Simulation summary

| formula | case | functional | remark | average polar shift of Mg in the a direction [Å] | mean polar off-centring of magnesium along the b axis [Å] | polar displacement parallel to c averaged over magnesium sites [Å] | ionic polarization calculated from formal charges [μC/cm2] |
|---|---|---|---|---|---|---|---|
| Zn-doped rock-salt MgO (8 Zn replacing Mg in 16 formula units) | SQS, no configurational averaging, zero stress, space group: P1, pseudocubic axes: a ≤ b ≤ c | r²SCAN+rVV10 | not checked against measurements; includes local shifts around the defects | 0.000 | 0.000 | 0.000 | 0.1 |